With r²SCAN on r²SCAN+rVV10 geometries, we obtain for a surface W atom (bonded to 10 W, and to O of the adsorbate; 0.1 Å above the adsorbate-free surface's top heavy atom) beside reacted CoCp(CO)2 (split into C6H5CoO (on W) and CO (on W)) on bare W(110) (coverage 0.88 per nm²) (remark: other products may be lower) a Bader charge of W (ground state) of 0.21 e and a Bader charge of W (with the core hole, counting its charge) of -0.34 e.
Calculations on a free-standing 0.79 nm diameter [2-1-10] nanowire of VSi2 in P6222 (18 atoms/cell, cell formula V6Si12, 300 K, I ∥ wire axis) with PBEsol on rescaled r²SCAN geometries (remark: not checked against measurements; partly reconstructed from the ideal cut; functionals differ widely on its moments; very sensitive to the Fermi level) yield a ballistic conductance (Fermi level shifted by -0.2 eV) of 4.29 G₀, a ballistic conductance (Fermi level shifted by -0.1 eV) of 4.32 G₀, a ballistic conductance (Fermi level shifted by +0.1 eV) of 2.56 G₀ and a ballistic conductance (Fermi level shifted by +0.2 eV) of 1.50 G₀.
Calculations on O-vacancy defect in low-density a-InGaZnO4 (5.24 g cm⁻³) (168-atom supercell, sample 5) with HSE06 (relaxed in HSE06) + transition-state theory with r²SCAN prefactors (remark: a learned potential made the glass; not checked against measurements; the highest saddle's energy is only estimated; corrected for the glass's own relaxation) yield a log10 of the defect's diffusivity in cm²/s (charge +2, at 100 °C) of -28.3, a log10 of the defect's diffusivity in cm²/s (charge +2, at 200 °C) of -22.3, a log10 of the defect's diffusivity in cm²/s (charge +2, at 300 °C) of -18.3 and a log10 of the defect's diffusivity in cm²/s (charge +2, at 400 °C) of -15.6.
Calculations on In3Rh in P42/mnm (after r2SCAN structural relaxation) with PBEsol + Boltzmann transport with a constant mean free path (remark: not checked against measurements) yield a transverse orbital magnetoresistance Δρ/ρ (averaged over three axes, with field times mean free path at 100 T nm) of 2.4 %, a transverse orbital magnetoresistance Δρ/ρ (averaged over three axes, with field times mean free path at 1000 T nm) of 81 %, a longitudinal orbital magnetoresistance Δρ/ρ (averaged over three axes, with field times mean free path at 100 T nm) of 1.6 % and a longitudinal orbital magnetoresistance Δρ/ρ (averaged over three axes, with field times mean free path at 1000 T nm) of 39 %.
Calculations on a free-standing 0.65 nm diameter [110] nanowire of TaP in I41md (modeled as a periodic Ta5P5 cell of 10 atoms) with RPBE on rescaled r²SCAN geometries (remark: partly reconstructed from the ideal cut) yield a density of states at the Fermi level of 0.521 states/(eV atom).
Calculations on the reaction PH3(g) → PH2* + H* (dissociative adsorption) at the two atoms of one dimer (bare Si and bare Si) on biaxially strained (+1.5%) clean Si(001)-(2×1) (2.44 nm² simulation cell) with HSE06-D3(BJ)//r²SCAN+rVV10 (remark: not checked against measurements) yield an adsorption energy before reaction (negative if bound) of -1.41 eV and a reaction energy (from the separated reactants to the product) of -2.45 eV.
With rev-vdW-DF2, we obtain for the reaction CHCHCHC* → CCHCHC* + H* on Rh(111) a C-H distance in the transition state (breaking bond) of 1.57 Å, a magnitude of the transition state's imaginary frequency (rigid slab) of 785 cm-1, a net Bader charge on the adsorbate in the transition state of -0.56 e and a zero-point correction to the forward barrier of -0.12 eV.
Calculations on gaseous GeF3Cl (name: chlorotrifluorogermane) with ωB97M-V//ωB97X-D3(BJ) yield a vertical ionization energy of 13.40 eV.
With scalar-relativistic r²SCAN, we obtain for the sodium–silver neutral-atom pair in isolation (energetically lowest electronic state obtained) a highest occupied orbital energy (1.1 Å apart) of -3.31 eV, a highest occupied orbital energy (1.2 Å apart) of -3.54 eV, a highest occupied orbital energy (1.3 Å apart) of -3.82 eV, a highest occupied orbital energy (1.4 Å apart) of -4.05 eV, a highest occupied orbital energy (1.5 Å apart) of -4.20 eV and a highest occupied orbital energy (1.6 Å apart) of -4.29 eV.
Calculations on the gas-phase DEA reaction AuF2 + e⁻ → AuF⁻ + F with CCSD(T)//ωB97X-D3(BJ) (remark: not checked against measurements; includes a large, rough spin-orbit shift) yield a thermochemical threshold energy at 0 K of 0.65 eV.
Calculations on the reaction 1/2 Cl2(g) → Cl(surface) on clean Pt(110) surface after uptake of 1.1 Cl atoms/nm² (in-plane supercell area: 0.87 nm2) with RPBE//r²SCAN+rVV10 (remark: r2SCAN+rVV10 missed its lab check; its electronic state is in doubt; r2SCAN+rVV10's magnetism here may be an artefact) yield a mean reaction energy (from zero up to this coverage) of -1.59 eV.
Calculations on the gas-phase reaction SiMe(NMe2)3 + HF → SiF(NMe2)3 + CH4 with r²SCAN-D4//PBE0-D3(BJ) yield a reaction enthalpy at 298 K of -172.5 kJ/mol.